InGeTe2 in R-3m, (11-20) facet, 8.5 Å thin film
functional: LDA
electronic density of states near the Fermi level (within about 0.2 eV): 0.251 states/eV per atom

SrRhGa in P4/nmm
functional: r²SCAN+SOC
electronic density of states near the Fermi level (within about 0.2 eV): 0.241 states/eV per atom

InY2N in Cmcm
functional: r²SCAN+SOC
electronic density of states near the Fermi level (within about 0.2 eV): 0.674 states/eV per atom

CuPd2Fe in I4/mmm, (100) facet, 9.7 Å thin film
functional: LDA
electronic density of states near the Fermi level (within about 0.2 eV): 0.819 states/eV per atom
spin polarization ratio near the Fermi energy: -64.86 %
largest atomic spin magnetic moment: 3.167 μ_B

SnAuBa in P-6m2
functional: WC
electronic density of states near the Fermi level (within about 0.2 eV): 0.492 states/eV per atom
⟨vF⟩: 4.918 10⁵ m/s

Au4PtSc5 in P4/mmm, (101) facet, 9.9 Å thin film
functional: HSE06
electronic density of states near the Fermi level (within about 0.2 eV): 0.412 states/eV per atom

AgIrMoW in Pmm2
functional: PBEsol
electronic density of states near the Fermi level (within about 0.2 eV): 0.763 states/eV per atom
GH: 112.4 GPa
isotropic Young's modulus in the Voigt–Reuss–Hill (VRH) scheme: 294.3 GPa
ν_VRH: 0.309
longitudinal sound velocity vl (polycrystalline): 5.076 km s⁻¹
transverse wave speed cT in a polycrystalline solid: 2.667 km s⁻¹

SrCo2Ga2 in P4/nmm
functional: r²SCAN
electronic density of states near the Fermi level (within about 0.2 eV): 0.599 states/eV per atom

AlPdY in Pnma, (001) facet, 11.5 Å thin film
functional: HSE03
electronic density of states near the Fermi level (within about 0.2 eV): 0.594 states/eV per atom

Pt2Ca2Ge in Fdd2
functional: HSE06
electronic density of states near the Fermi level (within about 0.2 eV): 0.296 states/eV per atom

ZnNiIrSr, (11-20)-oriented film, ≈8-Å-thick layer
functional: PBEsol
electronic density of states near the Fermi level (within about 0.2 eV): 0.791 states/eV per atom

Cu4Pd in C2/m
functional: mBEEF
electronic density of states near the Fermi level (within about 0.2 eV): 0.307 states/eV per atom

AlCr in Imma, (110) facet, 8.6 Å thin film
functional: PBEsol
remark: doubtful
electronic density of states near the Fermi level (within about 0.2 eV): 0.775 states/eV per atom
spin polarization ratio near the Fermi energy: 5.37 %
largest atomic spin magnetic moment: 2.160 μ_B

Au5Y4La in P4/mmm, (110) facet, 5.0 Å thin film
functional: r²SCAN
electronic density of states near the Fermi level (within about 0.2 eV): 0.906 states/eV per atom

Y4Ru3Ni in I4/mmm, (100) surface, 11.9 Å film
functional: r²SCAN
electronic density of states near the Fermi level (within about 0.2 eV): 0.696 states/eV per atom

La6SbTe3S2 in C2/m, (010) facet, 13.0 Å thin film
functional: r²SCAN+SOC
electronic density of states near the Fermi level (within about 0.2 eV): 0.531 states/eV per atom